Simulation summary

Q: What does HSE give for delafossite copper indium oxide (R-3m) (temperature: 300, grain: 50)?
A: The largest principal value of the lattice thermal conductivity tensor at 300 K (HSE06, phonon BTE) is 42.06 W/mK, the HSE06-BTE average κ_lat at 300 K with no isotope scattering is 32.68 W/mK, the relative contribution of four-phonon processes to the scattering of heat-carrying modes at 300 K, from the Boltzmann transport equation with HSE06 is 7.0 %, the Λ at κ_cum/κL = 0.5 (HSE06 phonon BTE, 300 K) is 184.1 nm, the BTE-calculated a-axis lattice thermal conductivity κL at T = 300 K at the HSE06 level is 26.95 W/mK and the HSE06 phonon thermal conductivity in the b direction at 300 K from Boltzmann transport theory is 26.95 W/mK.

Q: What does HSE give for ordered In0.25Ga0.75As (P-43m) (temperature: 300)?
A: The largest principal value of the lattice thermal conductivity tensor at 300 K (HSE06, phonon BTE) is 25.30 W/mK, the HSE06-BTE average κ_lat at 300 K with no isotope scattering is 25.54 W/mK, the relative contribution of four-phonon processes to the scattering of heat-carrying modes at 300 K, from the Boltzmann transport equation with HSE06 is 10.2 %, the Λ at κ_cum/κL = 0.5 (HSE06 phonon BTE, 300 K) is 273.8 nm, the BTE-calculated a-axis lattice thermal conductivity κL at T = 300 K at the HSE06 level is 25.30 W/mK and the HSE06 phonon thermal conductivity in the b direction at 300 K from Boltzmann transport theory is 25.30 W/mK.